At the optB88-vdW level, the (100) surface of Mg2Pd2In3 (C2/m) (4.6 Å film) shows a calculated band gap of 0.00 eV.